Calculated properties

Task: estimate the DFT (PBEsol) result for diffusion of S along the fcc Ag Σ5 (210)[001] symmetric tilt GB (remark: the same calculation in r2SCAN missed its lab check; may depend on the cell's width).
Answer: excess energy of the S_Ag–V_Ag defect complex over the most favorable S state there 0.12 eV